Simulation summary

crystal & space group & method & volume [Å³/atom] \\
\hline
Mn2GeB & Pmn21 & DFT-PBEsol & 10.8 \\